formula  system  functional  remark  shortest B–host distance [Å]  CN(B)
an extra B atom in amorphous Ti35Al15N50  mean over cells, at the highest saddle of the easiest endless path  r2SCAN  a learned potential made the glass  1.39  4.7
an extra B atom in amorphous Ru50Ta50  mean over cells, at the highest saddle of the easiest endless path  r2SCAN  a learned potential made the glass  2.01  6.3